Computed values

With SevenNet-l3i5 (machine-learned potential), we obtain for Sr2FeTaO6 in #123 a polycrystalline shear modulus in the Voigt-Reuss-Hill approximation of 87.38 GPa, an E_Hill of 219.7 GPa, a c11 of 313.0 GPa, a c12 of 88.91 GPa, a c13 of 83.37 GPa and a c33 of 233.4 GPa.

Calculations on WTi2NbS8 in #187 with PBE+D3(BJ) yield a mean atomic volume of 18.1 Å³ per atom.

With PET-OMat-S+D3(BJ) (machine-learned potential), we obtain for B2NP in #12 (at 1.5 GPa) a mean atomic volume of 11.2 Å³ per atom.

Calculations on Ru6MoSi6 in #191 with PET-OMat-S (machine-learned potential) yield a mean atomic volume of 14.3 Å³ per atom.

Calculations on Cd3CoSe2S2 in Amm2 (spins alternating (100) planes) with DFT (PBE) yield a net spin moment of 0.00 μ_B/atom.

Calculations on Y2TiAlO6 in #123 with DFT (PBE) yield a ρ of 5.247 g/cm³, a mean NN distance of 2.027 Å, a lattice parameter a of 3.806 Å, a c-axis lattice parameter of 7.615 Å and an average of the 12 shortest interatomic distances from the Y site of 2.692 Å.

Calculations on TaSi5C3Ge3 in #8 with DFT (r2SCAN) yield a ρ of 5.270 g/cm³, a mean NN distance of 2.024 Å, a lattice parameter a of 19.11 Å, a cell length b of 3.154 Å, a c-axis lattice parameter of 6.016 Å and a lattice parameter β (conventional cell) of 90.50 °.

Calculations on InGa2N3 in P63mc (-1.5% biaxial strain in the (0001) plane) with DFT (PBE) yield a lattice strain perpendicular to the (0001) planes of 0.769 %.